Simulation summary

Q: What does r²SCAN+rVV10 on rev-vdW-DF2 geometries give for an ordered monolayer of the alcohol C4H10O (R-OH → RO* + ½ H2, R = butyl) on clean iridium (111) surface (4.49 molecules per nm², 2 per cell) (remark: not checked against measurements)?
A: The work function of the bare surface is 5.64 eV.